Simulation summary

1. CoNiSi2 (Pmn21), (010) surface, 5.1 Å film: PET-OMat-S (machine-learned potential) surface energy σ 2.32 J/m2
2. (11-20)-oriented CuPt-ordered AlGaAs2 surface (R3m), 12.0 Å film: DFT-PBEsol theoretical direct band gap 1.244 eV
3. In3Sc5N8 (Cmm2): AM05 (remark: doubtful: it includes the strain energy of another functional's geometry) ΔH_f -1.11 eV per atom
4. CdPSe3 (R-3), ultrathin sheet, 2 layers: SevenNet-0+D3(BJ) (machine-learned potential) cleavage energy 0.33 J/m2